First-principles data

1. zhangpeishanite (BaClF), (100)-oriented surface, terminated by half a layer of BaClF over BaClF, from the bulk band edges: HSE CBM depth below vacuum 0.41 eV
2. Y2WO6 (space group P212121), (001) surface, ending in 2 O over O, from the bulk band edges: r²SCAN CBM depth below vacuum 4.45 eV
3. CaGeO3 wollastonite (space group P-1), (001) surface, ending in O over Ca and GeO, from the bulk band edges: HSE CBM depth below vacuum 1.96 eV
4. Zr2TiSe6 (20-1) surface (space group C2/m), terminated by 3 Se over Zr2Ti, from the bulk band edges: HSE CBM depth below vacuum 5.25 eV
5. BiGaTeO6 (11-20) surface (space group P312), terminated by 2 O over O, from the bulk band edges: HSE CBM depth below vacuum 3.98 eV
6. Ba2H3Br (space group P-3m1), (10-11) surface, ending in half a plane of H over H and Ba, from the bulk band edges: HSE CBM depth below vacuum 1.28 eV
7. thoreaulite (SnTa2O6), (001)-oriented surface, terminated by O over O and O, from the bulk band edges: r²SCAN CBM depth below vacuum 4.20 eV
8. Zr2FePdBi2 (101) surface (space group I-42d), terminated by half a layer of ZrBi over Pd, from the bulk band edges: r²SCAN CBM depth below vacuum 3.11 eV
9. Cs3CdCl5 (101) surface (space group I4/mcm), terminated by half a layer of Cl over Cs, from the bulk band edges: r²SCAN+rVV10 CBM depth below vacuum 2.57 eV
10. Cu2CdSiTe2Se2 (111) surface (space group Fmm2), terminated by half a layer of Cd over Se, from the bulk band edges: HSE CBM depth below vacuum 4.33 eV
11. rhombohedral LaGaO3 (space group R-3c), (10-11) surface, ending in half a plane of LaO over O, from the bulk band edges: r²SCAN CBM depth below vacuum 1.22 eV
12. Li3NbO4 (010) surface (space group P2/c), terminated by Li over LiO2, from the bulk band edges: r²SCAN CBM depth below vacuum 2.21 eV
13. simmonsite Na2LiAlF6 (001) surface, terminated by 2 F over LiAl, from the bulk band edges: HSE CBM depth below vacuum 0.28 eV
14. La2ZnIrO6 (space group P21/c), (11-3) surface, ending in O over 3 O, from the bulk band edges: HSE CBM depth below vacuum 3.78 eV
15. ZrSnF6 (space group P2/c), (010) surface, ending in Sn over 2 F, from the bulk band edges: r²SCAN+rVV10 CBM depth below vacuum 2.07 eV
16. MnAlSi (101) surface (space group I4mm), terminated by half a layer of Si over Mn, from the bulk band edges: HSE CBM depth below vacuum 3.00 eV
17. AgInGa4Te8 (001) surface (space group C2), terminated by Te over Ga, Te and Te, from the bulk band edges: r²SCAN+rVV10 CBM depth below vacuum 4.47 eV
18. In2V2O7 (110) surface (space group Cm), terminated by O over O and V, from the bulk band edges: r²SCAN+U CBM depth below vacuum 5.95 eV
19. AuP10 (space group P-1), (-111) surface, ending in Au2P over 2 P, from the bulk band edges: HSE CBM depth below vacuum 3.58 eV
20. Al2AsP (112) surface (space group P-4m2), terminated by Al2AsP over Al2AsP, from the bulk band edges: HSE CBM depth below vacuum 4.04 eV
21. AgCdAlTe3 (010) surface (space group Cm), terminated by AgCdAlTe3 over AgCdAlTe3, from the bulk band edges: HSE CBM depth below vacuum 3.97 eV
22. hexagonal BaAl2O4 (space group P63), (10-11) surface, ending in O over 2 O, from the bulk band edges: r²SCAN CBM depth below vacuum 1.40 eV
23. La3AgSnS7 (11-20) surface (space group P63), terminated by half a layer of Ag2Sn2S2 over 2 S, from the bulk band edges: HSE CBM depth below vacuum 3.12 eV
24. HgIn4P4S (01-120) surface (space group R3m), terminated by In4P4S over Hg, from the bulk band edges: HSE CBM depth below vacuum 4.63 eV
25. CsSO3F (010) surface (space group P21/c), terminated by half a layer of O over S, Cs, OF, OF, Cs, S and 4 O, from the bulk band edges: r²SCAN CBM depth below vacuum 1.33 eV
26. Mg2CdTe3 (101) surface (space group Cc), terminated by Mg2CdTe3 over Mg2CdTe3, from the bulk band edges: r²SCAN+rVV10 CBM depth below vacuum 3.55 eV
27. NaGaCr2O8 (space group C2/m), (110) surface, ending in half a plane of O over Cr, half a plane of O and 2 O, from the bulk band edges: r²SCAN CBM depth below vacuum 7.06 eV
28. In2Nb3F9 (001) surface (space group C2/m), terminated by 2 In over 5 F, from the bulk band edges: r²SCAN CBM depth below vacuum 2.67 eV
29. HfGe2O6 (space group C2/c), (110) surface, ending in GeO2 over O, from the bulk band edges: HSE CBM depth below vacuum 3.18 eV
30. BiTiSbO6 (0001) surface (space group P-31c), terminated by half a layer of Bi over 3 O, from the bulk band edges: r²SCAN CBM depth below vacuum 3.12 eV
31. CuAu-ordered InGaP2 (space group P-4m2), (100) surface, ending in GaP over InP, from the bulk band edges: HSE CBM depth below vacuum 3.98 eV
32. ZnSO4·H2O (space group C2/c), (010) surface, ending in half a plane of Zn over 2 O, from the bulk band edges: r²SCAN CBM depth below vacuum 3.02 eV